A neutral F vacancy (VF) in perovskite KMgF3 (calculated in a cell of 40 atoms) was studied in PBE+D3 (remark: doubtful: a missing or small moment may come from starting with too little spin, or none), where its cell spin magnetic moment equals 0.000 μ_B and its maximum spin magnetic moment on a single atom equals 0.000 μ_B.
I-site S (SI) in ordered Cs0.75Rb0.25Br0.5I0.5 (R-3m) (substitution level 1/8) was studied in PBEsol, where its cell spin magnetic moment equals 1 μ_B.
F-site O (OF) in Cs2PtF6 (Fm-3m) (4.17% O-doped) was studied in PBEsol, where its cell spin magnetic moment equals 1.001 μ_B and its maximum spin magnetic moment on a single atom equals 0.494 μ_B.
Cs substituting for Ba in Ba2NaOsO6 (Fm-3m) (1 in 8) was studied in HSE06 (remark: doubtful), where its cell spin magnetic moment equals 3 μ_B.
S-site Sb (SbS) in HfSSe (P-3m1) (substitution level 1/8) was studied in LDA (remark: doubtful), where its cell spin magnetic moment equals 0.328 μ_B and its maximum spin magnetic moment on a single atom equals 0.063 μ_B.
Within PBE, a neutral N vacancy (VN) (next to 3 Ge) in HfGe5N8 (I-4) (calculated in a cell of 28 atoms) (remark: doubtful: the moment doesn't fit the electron count, so bands are partly filled on this k-mesh) is found to have a cell spin magnetic moment of 0.533 μ_B and a maximum spin magnetic moment on a single atom of 0.164 μ_B.
Within LDA, Se-site P (PSe) (site 2 of 2) in AlSe (P-6m2) (substitution level 1/16) (remark: doubtful) is found to have a cell spin magnetic moment of 0.438 μ_B and a maximum spin magnetic moment on a single atom of 0.097 μ_B.
A neutral Lu vacancy (VLu) in zircon-type LuAsO4 (calculated in a cell of 48 atoms) was studied in PBEsol, where its cell spin magnetic moment equals 3 μ_B and its maximum spin magnetic moment on a single atom equals 0.198 μ_B.
Within PBEsol, a neutral Cl vacancy (VCl) in rock-salt CsCl (Fm-3m) (calculated in a cell of 32 atoms) is found to have a cell spin magnetic moment of 1 μ_B and a maximum spin magnetic moment on a single atom of 0.009 μ_B.
A neutral C vacancy (VC) (site 4 of 5) in ordered Sn0.2Si0.8C (P3m1) (calculated in a cell of 30 atoms) was studied in PBE+D3(BJ) (remark: doubtful), where its cell spin magnetic moment equals 0.398 μ_B and its maximum spin magnetic moment on a single atom equals 0.082 μ_B.
Within PBEsol, Si-site Al (AlSi) (site 4 of 9) in ordered Ge0.1Si0.9 (R3m) (substitution level 1/36) (remark: doubtful) is found to have a cell spin magnetic moment of 0.412 μ_B and a maximum spin magnetic moment on a single atom of 0.024 μ_B.
Within r2SCAN, neutral Se on the Pb site (SePb) in B1 PbSe (calculated in a cell of 32 atoms) (remark: doubtful: the moment doesn't fit the electron count, so bands are partly filled on this k-mesh) is found to have a cell spin magnetic moment of 0.998 μ_B and a maximum spin magnetic moment on a single atom of 0.382 μ_B.